Simulation summary

| Crystal | Space group | Case | Method | Remark | Result |
|---|---|---|---|---|---|
| scission of SiH3N(CH3)2* into N(CH3)2* and SiH3* on Si-terminated TiSi2 (111) in the C54 structure, precovered with 17.6 Ti atoms per nm² | - | slab cell with a surface area of 1.36 nm² | RPBE//rev-vdW-DF2 | the program warned about an electronic state; an adsorbed state may be short-lived; it may split as it lands | barrier height from the adsorbed reactant to the transition state 0.17 eV |
| ordered Ga0.75Al0.25P | #215 | substitutional Au impurity at the Al site (Au_Al), ordered alloy | DD-RSH-CAM | spin-orbit coupling matters here, and is left out; less sure for a partly filled d or f shell | (+1/0) CTL above the VBM 0.31 eV; donor ionization energy (+1/0) 2.07 eV; acceptor ionization energy (0/-1) 0.86 eV; (0/-1) CTL below the CBM 1.52 eV; (-1/-2) CTL above the VBM 1.22 eV; (-1/-2) CTL below the CBM 1.16 eV |
| GaAl7N8 | Cm | interstitial Au, an ordered alloy, in the growth that favours it most, with chemical potentials relative to the elements of -0.17 eV for Au | r²SCAN with HSE06 band edges | a lower state may be missing; not checked against measurements | formation energy (charge +1, Fermi level at VBM) 5.80 eV; formation energy (charge -3, Fermi level at VBM) 25.56 eV; formation energy for E_F in the middle of the band gap 8.42 eV |
| wurtzite GaN | - | S–vacancy defect pair (S_N–V_Ga), net charge 0, spin quantum number 1, approx. C1 local symmetry | DFT-HSE06 | - | total spin population on the Ga atoms -0.01 electrons; total spin population on the N atoms 1.96 electrons; total spin population on the S atoms 0.06 electrons |
| two-layer stack of CdI2-type ZnCl2 atop HfS2 in antiparallel AbC BaC order | - | anion positions in capital letters, lowest plane first, strained to remove the lattice mismatch | optB86b-vdW | not checked against measurements | E − E(AbC AcB) 7.74 meV per unit cell; interlayer distance between facing atomic planes 3.094 Å; out-of-plane potential difference (top minus bottom, in vacuum) 49.4 mV; rigid-layer shear mode frequency 14.0 1/cm; layer-breathing mode (LBM) frequency for rigid layers 33.9 1/cm |
| aqueous cleavage of the Si-O bond of Si(CH=CH2)(CH3)2-OSiH3 (a cluster model of a silylated oxide or low-k film) by water (helped by H3PO4) | - | associative pathway, 3 additional explicit waters, etchant concentration 1 mol/L | r²SCAN-D4/SMD//B3LYP-D4 | this method missed its lab check; the change with temperature is unreliable | log10 of the per-bond transition state theory rate in s⁻¹ at 80 °C in 1 M etchant -4.2; log10 of the per-bond transition state theory rate in s⁻¹ at 160 °C in 1 M etchant -2.8 |
| monoclinic ZrO2 | - | Nb–Si defect pair (Nb_Zr–Si_Zr), defect charge 0, C1 point symmetry | PBEsol at r²SCAN's lattice | - | interatomic distance d_Si–O from the defect Si, averaged over 3 adjacent O atoms 1.675 Å |
| initially bare Rh(100), after adsorbing 7.0 F per nm² | - | reaction F(g) → F(surface), 1.15 nm² cell | rev-vdW-DF2//r²SCAN+rVV10 | r2SCAN+rVV10 missed its lab check | cumulative average reaction energy up to this coverage, starting from zero -3.98 eV |
| gallium dangling bond back-bonded to three nitrogen atoms near the interface of Al2SiO5 with the (0001) surface of GaN | - | 0.9 Å into the GaN from interface 1, the Ga face, (0001), of GaN against Al2SiO5, total charge 0, reaction: Ga-H → bare Ga + H on a nearby anion | RPBE | one path at one site in one model; the products have a lower arrangement; not checked against measurements | E_TS − E_FS 0.07 eV; reaction energy ΔE_r (E_FS − E_IS) 1.83 eV |
| Ge-I | - | substitutional Nb atom (Nb_Ge) | DFT-HSE06 | - | off-centre displacement of the Nb atom at charge 0 0.25 Å; off-centre displacement of the Nb atom at charge -1 0.12 Å |
| hydroxylated (-111) face of monoclinic-phase HfO2 with singly coordinated OH at 2.3 nm⁻² and bridging OH at 2.3 nm⁻² | - | band of the bend of OH bonded to Hf (one mode per cell) at the reacting site before the step O-H* + TaCl5 → O-TaCl4* + HCl, 1.3 nm² per periodic cell | rev-vdW-DF2 | such values missed their lab check in r2SCAN+rVV10 | wave number (harmonic) 682 1/cm |
| atomic O adsorbed on Ru(0001) precovered with 1.9 Me-amd per nm² | - | 1.59 nm² cell, Me-amd: N,N'-dimethylacetamidinate | RPBE//rev-vdW-DF2 | the same calculation in rev-vdW-DF2 missed its lab check on clean surfaces | E_f (vs. H2O(g), H2(g)) -0.16 eV |